The reaction Ru(EtCp)2 → C14H17Ru* + H* (by C-H scission, on the surface's metal atoms; Ru(EtCp)2 = bis(ethylcyclopentadienyl)ruthenium) at a full inhibitor layer of diethyl sulfide (bound by Et2S → C2H5S* + C2H5*; 2.2 per nm²), less one molecule per cell, on clean TiN(100) surface (lateral cell area: 1.78 nm²) was studied in optB88-vdW//r2SCAN+rVV10 (remark: not checked against measurements; other bonds change too; the inhibitors move aside, over an unknown barrier), where its reaction energy from the separated reactants to the adsorbed products equals -0.07 eV.
Within transition-state theory on HSE06-D3(BJ)//r2SCAN+rVV10, the reaction O-H* + HfCp(NMe2)3 → O-Hf(C5H5)(NMe2)2* + HNMe2 (HfCp(NMe2)3 = (cyclopentadienyl)tris(dimethylamido)hafnium) at a full inhibitor layer of 1,2,4-triazole (bound by triazole + OH* → C2H2N3* + H2O; 4.2 per nm²) on amorphous HfO2 with 6.7 OH/nm² (1.19 nm² supercell, gas pressure 10 Pa) (remark: not checked against measurements; a surface atom is drawn up, over an unknown barrier; from a constrained structure, not a true saddle; one patch of a glass that a learned potential made; with estimated vibrations) is found to have a base-10 logarithm of the unimolecular rate constant from the adsorbed state in s⁻¹ at 250 °C of -11.5.
Within HSE06-D3(BJ)//r2SCAN+rVV10, the reaction O-H* + HfCl4 → O-HfCl3* + HCl at a full inhibitor layer of octylphosphonic acid (bound by OctPO3H2 + OH* → PC8H18O3* + H2O; 4.1 per nm²), less one molecule per cell, on amorphous SiO2 with 4.1 OH per nm² (1.45 nm² cell) (remark: not checked against measurements; one patch of a glass that a learned potential made; the reference layer relaxed to a lower form; the slab has a lower form; the top may be a constrained point on the way into the layer) is found to have an ETS − E(separated reactants) of -0.40 eV and a shift of the transition-state energy by the inhibitor, inhibited less uninhibited surface, each at its best site of 0.34 eV.
Within transition-state theory on optB88-vdW//r2SCAN+rVV10, the reaction Hf(MeCp)2Me2 → HfC7H10* + C6H7* + CH3* (in which further bonds part too; Hf(MeCp)2Me2 = dimethylbis(methylcyclopentadienyl)hafnium) on clean Ru(0001) surface (1.57 nm² supercell, gas pressure 10 Pa) (remark: r2SCAN+rVV10 missed its lab check on sticking probabilities; a higher saddle may lie on the way; a lower path may exist; other bonds change too; the saddle may be that of another motion) is found to have a log10(k_−1/s⁻¹) for the reverse step at 250 °C of -1.2 and a log10 of the reaction probability at 250 °C of 0.0.
HfI4 adsorbed on a full inhibitor layer of pyridine (bound by pyridine → C5H4N* + ½ H2; 4.7 per nm²), less one molecule per cell, on clean W(110) surface (lateral cell area: 1.48 nm²) was studied in transition-state theory on r2SCAN+rVV10 (remark: not checked against measurements; it binds more strongly between the inhibitors; with estimated vibrations), where its base-10 logarithm of the Arrhenius A factor for non-dissociative desorption in s⁻¹ at 250 °C equals 18.8, its decadic logarithm of the molecular desorption rate constant in s⁻¹ at 250 °C equals 7.6 and its decadic logarithm of the molecular desorption rate constant in s⁻¹ at 350 °C equals 9.4.
Within HSE06-D3(BJ)//r2SCAN+rVV10, the reaction Si-H* + MoOCl4 → Si-MoOCl3* + HCl on Si(100)-(2×1):NH2,H (one pair per dimer, NH2 confined to one side of the dimer row) (lateral cell area: 1.18 nm²) (remark: r2SCAN+rVV10 missed its lab check on barriers) is found to have an ETS − E(separated reactants) of -0.64 eV.
The reaction HfCl4 → HfCl3* + Cl* at a full inhibitor layer of butylsilane (bound by SiH3(nBu) → SiC4H11* + ½ H2; 6.1 per nm²) on clean Cu(111) surface (lateral cell area: 1.48 nm²) was studied in rev-vdW-DF2//r2SCAN+rVV10 (remark: not checked against measurements; a surface atom is drawn up, over an unknown barrier; from a constrained structure, not a true saddle), where its ETS − E(separated reactants) equals 4.58 eV, its reaction barrier from the adsorbed state equals 4.88 eV and its shift of the transition-state energy by the inhibitor, inhibited less uninhibited surface, each at its best site equals 5.21 eV.
The reaction Hf(NMe2)4 → C8H23HfN4* + H* (by C-H scission, on the surface's metal atoms; Hf(NMe2)4 = tetrakis(dimethylamido)hafnium) at a full inhibitor layer of aniline (bound by aniline → C6H6N* + ½ H2; 3.9 per nm²) on molybdenum (110) surface with an ordered (2×1) oxygen adlayer in three-fold hollows at half-monolayer coverage (lateral cell area: 1.82 nm²) was studied in r2SCAN+rVV10 (remark: not checked against measurements; the inhibitors move aside, over an unknown barrier), where its ETS − E(separated reactants) equals 0.65 eV, its reaction barrier from the adsorbed state equals 1.46 eV and its shift of the transition-state energy by the inhibitor, inhibited less uninhibited surface, each at its best site equals 3.20 eV.
Within HSE06-D3(BJ)//r2SCAN+rVV10, the reaction Ru(tmm)(CO)3 → RuC7H6O3* (in which the surface's O-H bond parts; Ru(tmm)(CO)3 = tricarbonyl(trimethylenemethane)ruthenium) at a full inhibitor layer of butanethiol (bound by BuSH + OH* → C4H9S* + H2O; 5.8 per nm²) on hexagonal La2O3(0001) surface with a hydroxyl density of 10.0 OH/nm² (lateral cell area: 1.20 nm²) (remark: not checked against measurements; from a constrained structure, not a true saddle; the slab has a lower form; the surface has many forms, and lower ones may exist) is found to have an ETS − E(separated reactants) of 5.38 eV, a reaction barrier from the adsorbed state of 5.70 eV and a shift of the transition-state energy by the inhibitor, inhibited less uninhibited surface, each at its best site of 5.60 eV.